Computed values

Q: What does PBEsol give for CaF2-type PtGa2?
A: The bulk modulus B0 is 133 GPa.

Q: What does AM05 give for rhombohedral YAlN2 [R-3m, No. 166]?
A: The bulk modulus B0 is 195 GPa.

Task: estimate the PBEsol result for face-centered cubic Ru.
Answer: bulk modulus B0 336 GPa
Experiment gives Ru (hcp, P63/mmc) a bulk modulus of 320.8 GPa.

Task: estimate the Stillinger-Weber (force field) result for monoclinic Zn4Te3S [Cc, No. 9] (P1 ordered phase, 42% dissimilar pairs).
Answer: bulk modulus B0 75 GPa

Q: What does PET-OMat-S (machine-learned potential) give for Ge [Fm-3m]?
A: The bulk modulus B0 is 74 GPa.
Experimentally, Ge (Fd-3m) has a bulk modulus of 76 GPa (isotropic aggregate from single-crystal elastic data).

Task: estimate the PBE result for tetragonal PbCdS2 [P4/mmm, No. 123] (in the SnCdS2 lattice).
Answer: bulk modulus B0 70 GPa

Task: estimate the PBEsol result for InNO3 [R3m].
Answer: bulk modulus B0 17 GPa

Q: What does PET-OMAD-S (machine-learned potential) give for trigonal PbGe7 [P3m1, No. 156]?
A: The bulk modulus B0 is 55 GPa.

Task: estimate the SevenNet-0 (machine-learned potential) result for EuLi2Ag3 [Cmmm].
Answer: bulk modulus B0 44 GPa

Q: What does PET-OMat-S (machine-learned potential) give for rhombohedral In4AlN3P2 [R3m, No. 160]?
A: The bulk modulus B0 is 88 GPa.

Q: What does MACE-MPA-0 (machine-learned potential) give for monoclinic IrCo2 [C2/c, No. 15]?
A: The bulk modulus B0 is 239 GPa.

Q: What does AM05 give for cubic Mg2Si?
A: The bulk modulus B0 is 56 GPa.
Measurements on it find a bulk modulus of 55 GPa.